First-principles data

K₂CdVCl₆ (Fm-3m, no. 225) | r2SCAN+U+rVV10 | electron density of states mass: 0.71 m_e | effective density of conduction states at 300 K: 1.5e+19 per cm³ | distance to the next conduction band of its spin: 0.22 eV | hole mass: 4.6 m_e | hole density of states mass: 5.2 m_e | effective density of valence states at 300 K: 3e+20 per cm³
GaTiVO₆ (P4₂nm, no. 102) | HSE06 | calculated band gap: 2.4 eV
VMnRuGa (F-43m) | r²SCAN | energy of formation: -0.3 eV per atom
SrPS₄ (P-1, no. 2) | r2SCAN+rVV10 | hole mass (at 11° from a): 0.50 m_e | hole mass (at 11° from the normal to the ac plane): 1.5 m_e | hole mass (at 11° from the normal to the ab plane): 1.9 m_e
Ba₂SrSn₂Sb₄ (C2/m, no. 12) | r2SCAN+rVV10 | unscreened plasma energy of free electrons: 2.49 eV | least unscreened plasma energy over polarisations: 1.16 eV | lowest plasmon: 11.53 eV | sunlight absorbed by an opaque piece: 54 % | daylight through a 10 nm film: 30 % | width of hyperbolic range: 0.13 eV
TiPtCuZn (F-43m, no. 216) | r²SCAN | electrons per atom (filled shells, Ti 3d): 3.0 | band centre from the Fermi level (filled shells, Ti 3d): -2.32 eV | electrons per atom (filled shells, Pt 5d): 9.0 | band centre from the Fermi level (filled shells, Pt 5d): -4.02 eV | electrons per atom (filled shells, Cu 3d): 9.7 | band centre from the Fermi level (filled shells, Cu 3d): -3.26 eV
AgRh₅S₈ (F-43m, no. 216) | r²SCAN | elastic constant (C11): 156 GPa | elastic constant (C12): 98.0 GPa | elastic constant (C44): 27.0 GPa
C8H16Au2N8Ni (C2/m) | r2SCAN+rVV10 | magnetisation: 0.066 T
Sr₂PtTeO₆ (C2/m, no. 12) | r²SCAN | elastic constant (C44): 89.2 GPa | elastic constant (C55): 33.3 GPa | elastic constant (C66): 23.3 GPa | elastic constant (C15): 1.5 GPa | elastic constant (C25): 8.8 GPa | elastic constant (C35): 37.2 GPa
Ca₃Au₂Sn₄ (C2/m, no. 12) | r²SCAN | nearest neighbours (Au–Sn): 2.75 Å | nearest neighbours (Ca–Au): 3.11 Å | nearest neighbours (Ca–Sn): 3.12 Å
Hf₃CPN (P-3m1, no. 164) | r²SCAN | quadrupole coupling size (N): 0.212 MHz | highest NQR line (N): 0.159 MHz
EuSnTeO₆ (P312, no. 149) | r²SCAN | largest spin moment within a sphere: 6.59 μB
Nb₂PdAl₃ (P6₃/mmc, no. 194) | r²SCAN | bulk modulus: 168 GPa
La₂NTeF (I-4m2, no. 119) | r²SCAN | mean Bader basin volume (La): 21.0 Å³ | mean Bader basin volume (N): 17.0 Å³ | mean Bader basin volume (Te): 43.7 Å³ | mean Bader basin volume (F): 11.6 Å³
Cu2TeCl2 (P-1) | r2SCAN + SOC | valence spin splitting: 0.00 meV | valence spin splitting coefficient α: 0.00 eV Å | conduction spin splitting: 0.00 meV | conduction spin splitting coefficient α: 0.00 eV Å
Cs₂ReBr₅F (I4mm, no. 107) | HSE06 | calculated least direct gap: 2.89 eV